Q: What does VASP (PBEsol with hybrid band edges) give for WS2 with 20% MoS2, doped with 10^16.8 cm⁻³ Ta, grown at 800 °C with anion share 0.6 and 10^−4 bar of hydrogen, annealed at 675 °C (remark: hydrogen from H2 or its compound with the anion, whichever gives it the lower chemical potential; in holes, at the solubility limit)?
A: The log10 doping limit (cm⁻³) is 19.82.

Task: estimate the r2SCAN+rVV10 result for hexagonal Y2NiRhI [P-6m2].
Answer: ΔEf -0.85 eV per atom

Q: What does r2SCAN give for the (010) surface of YTiO2N [Cc]?
A: The ionization potential is 5.21 eV.

Task: estimate the r2SCAN+rVV10 result for Pt3In3Ga4 [Im-3m] (no spin).
Answer: mass per unit volume 10.77 g/cm^3, cohesive energy 4.38 eV per atom and DOS at EF 0.22 per eV per atom

Task: estimate the VASP (PBEsol) result for GeSi alloy (Si fraction: 46%, dopant: Ga, doping level: 10^19.6/cm³, growth temperature: 750 °C) (remark: an upper limit).
Answer: log10 of the compensating charge concentration in cm⁻³ 12

Q: What does VASP (PBEsol with hybrid band edges) give for WS2 grown in a hydrogen ambient (10^−3.5 bar, 1100 °C, anion share 0.7) with Nb at a doping level of 10^20.55 cm⁻³ and given a post-growth anneal at 425 °C (remark: hydrogen from H2 or its compound with the anion, whichever gives it the lower chemical potential)?
A: The decimal logarithm of the hole number density per cubic centimetre is 20.55, the acceptor ionization energy EA is 0.186 eV and the supersaturation (μ − μ_sat) is 0.0761 eV.

Task: estimate the r2SCAN result for Mn3GaC [Pm-3m].
Answer: mass per unit volume 6.50 g/cm^3, ΔE vs. competing phases -8 meV atom⁻¹, cohesive energy 4.19 eV per atom and DOS at EF 0.46 per eV per atom

Q: What does PBE give for Cu Σ5(310) GB + Y?
A: The interfacial work of separation is 2.85 J m⁻², the GB segregation energy is -2.18 eV per solute, the embrittlement energy is -0.614 eV per solute and the ΔE_seg of the most weakly bound solute is -2.18 eV.

Q: What does r2SCAN give for tetragonal AcPt2Si2(103) [P4/nmm]?
A: The surface energy is 1.17 J m⁻².

Task: estimate the r2SCAN+rVV10 result for orthorhombic K3SbSe4 [Cmc21].
Answer: total magnetic moment per atom 0.00 μB/atom

Q: What does our DFT code (r2SCAN) give for arsenic-doped ZnTe containing 1 mol% CdTe, with a dopant concentration of 10^17.5 cm⁻³, after growth in 10^0 bar of hydrogen at 950 °C and anion share 0.5 (remark: in holes, at the solubility limit)?
A: The log10 doping limit (cm⁻³) is 20.16.

Task: estimate the DFT code (LDA) result for diamond (111) terminated with 2/3 F and 1/3 H under −1% strain (remark: counted from the hydrogen-terminated face).
Answer: surface stress change -0.801 N/m

Q: What does r2SCAN+rVV10 give for orthorhombic GeAsSe(001) [Pnna]?
A: The depth of the valence band maximum below the vacuum level in semilocal DFT is 5.84 eV and the electron affinity Eea calculated with a semilocal XC functional is 4.01 eV.

Experiment gives RbCaF3 (Pm-3m) a band gap of 10.9 eV.
Task: estimate the r2SCAN result for cubic RbCaF3.
Answer: theoretical smallest direct gap 7.57 eV

Task: estimate the a learned potential, on slabs that it relaxed and DFT didn't result for tetragonal ZrSnTe [P4/nmm] (face: (0 0 1)).
Answer: mean surface energy γ of the equilibrium morphology (slabs relaxed by ML force field, not by DFT) 0.87 J m⁻², fractional contribution of the dominant facet family to the Wulff surface area, using MLFF-relaxed rather than DFT-relaxed slabs 44 %, flatness of the Wulff polyhedron based on surface slabs relaxed only with a machine-learned force field 1.54, elongation of the Wulff polyhedron based on surface slabs relaxed by a machine-learned force field instead of DFT 1, Wulff shape sphericity (MLIP-relaxed slabs, no DFT relaxation) 0.89 and A({001})/A_total in the Wulff construction (slabs relaxed by MLIP only, not DFT) 37 %

Q: What does r2SCAN give for Th2Ru2Pb [Cmmm]?
A: The cell volume per atom is 24.0 Å3/atom.

In the lab, SnSe2 (P-3m1) shows a formation enthalpy of -0.4308 eV/atom (298 K).
Q: What does optB86b-vdW give for trigonal SnSe2 [P-3c1]?
A: The ΔEf is -0.33 eV per atom.

Q: What does PBE give for trigonal BaY2Au3Ge3(0001) [P3m1]?
A: The surface energy is 0.71 J m⁻².

Q: What does G₀W₀@r2SCAN give for Li2BeSiO4 [Pc]?
A: The offset of the lowest direct bandgap above the fundamental bandgap in one-shot GW before excitonic corrections is 0.29 eV.

Experimentally, Ta2B (tetragonal, I4/mcm) has a density of 15.2 g/cm³.
Q: What does r2SCAN give for orthorhombic Ta2B [Cmcm]?
A: The mass per unit volume is 15.20 g/cm^3, the ΔE vs. competing phases is 18 meV atom⁻¹, the cohesive energy is 7.97 eV per atom and the DOS at EF is 0.43 per eV per atom.

Task: estimate the r2SCAN result for the (111) surface of Y2NiIr [Fm-3m] (no spin).
Answer: work function Φ 3.03 eV

Task: estimate the r2SCAN+rVV10 result for triclinic PbTi2SnO6(010) [P1].
Answer: surface energy 0.53 J m⁻²

Task: estimate the r2SCAN result for hexagonal PrNiHgH2 [P63/mmc] (remark: 4f moments left out).
Answer: total magnetic moment per atom 0.00 μB/atom

Q: What does our DFT code (r2SCAN) give for the 4H polytype of SiC containing 10^17.3 Al dopant atoms/cm³ after growth at 1600 °C with anion share 1 (remark: an upper limit)?
A: The log10 of the compensating charge concentration in cm⁻³ is 12.

Experimentally, ZnTe0.5Se0.5 (alloy, F-43m) has a band gap of 2.3 eV.
Q: What does HSE06 give for tetragonal ordered ZnTe0.5Se0.5 [P-4m2]?
A: The theoretical smallest direct gap is 1.97 eV.

Q: What does r2SCAN+rVV10 give for cubic Ca3AuN(310) [Pm-3m]?
A: The surface energy is 0.93 J m⁻².

Task: estimate the the study of doping limits (r2SCAN, against HSE06's band edges) result for tetragonal Zn3P2.
Answer: E_pin(p-type) − E_VBM -0.04 eV and n-type doping limit below the conduction band minimum 0.37 eV

Q: What does r2SCAN give for orthorhombic CaAcPtGe(111) [Amm2]?
A: The surface energy is 0.78 J m⁻².

Task: estimate the r2SCAN+rVV10 result for Ba3BiN [P63/mmc].
Answer: mass per unit volume 6.30 g/cm^3, ΔE vs. competing phases -160 meV atom⁻¹ and cohesive energy 3.89 eV per atom

Task: estimate the RPBE result for tetragonal Zr3Co2RuSb3(001) [I-4m2].
Answer: RPBE adsorption energy of C 3.18 eV, adsorption energy of CH3 calculated with the RPBE functional 0.26 eV and difference in adsorption energy (C minus CH3) calculated with the RPBE functional 2.92 eV

Q: What does our DFT code (LDA) give for diamond (111) terminated with 2/3 F and 1/3 OH?
A: The grafting energy (ΔE_graft) is 1.11 eV per site, the ionization energy is 6.83 eV and the electron affinity χ is 2.70 eV.

Q: What does HSE06+D3 give for triclinic AgBiP2S6 [P-1]?
A: The ΔEf is -0.34 eV per atom.